Calculated properties

GaCrRh2 (space group Fm-3m, No. 225) was studied in r²SCAN, where its imaginary part of the dielectric constant due to interband transitions at 3 eV equals 13 and its imaginary part of the dielectric constant due to interband transitions at 5 eV equals 12.
Within r²SCAN, GaZn2Ni5 (space group I4/mmm, No. 139) is found to have an imaginary part of the dielectric constant due to interband transitions at 0.5 eV of 67, an imaginary part of the dielectric constant due to interband transitions at 0.75 eV of 51, an imaginary part of the dielectric constant due to interband transitions at 1 eV of 55, an imaginary part of the dielectric constant due to interband transitions at 1.25 eV of 45, an imaginary part of the dielectric constant due to interband transitions at 1.5 eV of 28 and an imaginary part of the dielectric constant due to interband transitions at 2 eV of 15.
Within r²SCAN, SnRh4As3 (space group Imm2, No. 44) is found to have an imaginary part of the dielectric constant due to interband transitions at 0.5 eV of 39, an imaginary part of the dielectric constant due to interband transitions at 0.75 eV of 38, an imaginary part of the dielectric constant due to interband transitions at 1 eV of 34, an imaginary part of the dielectric constant due to interband transitions at 1.25 eV of 23, an imaginary part of the dielectric constant due to interband transitions at 1.5 eV of 23 and an imaginary part of the dielectric constant due to interband transitions at 2 eV of 19.
Within r²SCAN, Ag2Sr4O (space group I4/mmm, No. 139) is found to have an imaginary part of the dielectric constant due to interband transitions at 0.5 eV of 32, an imaginary part of the dielectric constant due to interband transitions at 0.75 eV of 23, an imaginary part of the dielectric constant due to interband transitions at 1 eV of 23, an imaginary part of the dielectric constant due to interband transitions at 1.25 eV of 25, an imaginary part of the dielectric constant due to interband transitions at 1.5 eV of 10 and an imaginary part of the dielectric constant due to interband transitions at 2 eV of 4.8.
In2AgLa (space group Cmcm, No. 63) was studied in r²SCAN, where its imaginary part of the dielectric constant due to interband transitions at 0.5 eV equals 36, its imaginary part of the dielectric constant due to interband transitions at 0.75 eV equals 26, its imaginary part of the dielectric constant due to interband transitions at 1 eV equals 23, its imaginary part of the dielectric constant due to interband transitions at 1.25 eV equals 19, its imaginary part of the dielectric constant due to interband transitions at 1.5 eV equals 21 and its imaginary part of the dielectric constant due to interband transitions at 2 eV equals 14.
Sc3Rh2Al (space group P4/mmm) was studied in r²SCAN, where its imaginary part of the dielectric constant due to interband transitions at 3 eV equals 11 and its imaginary part of the dielectric constant due to interband transitions at 5 eV equals 11.
Within r²SCAN, AuRhTi2 (space group P4/mmm, No. 123) is found to have an imaginary part of the dielectric constant due to interband transitions at 3 eV of 15 and an imaginary part of the dielectric constant due to interband transitions at 5 eV of 9.0.
AgAu2 (space group I41/amd) was studied in r²SCAN, where its imaginary part of the dielectric constant due to interband transitions at 3 eV equals 7.0 and its imaginary part of the dielectric constant due to interband transitions at 5 eV equals 4.3.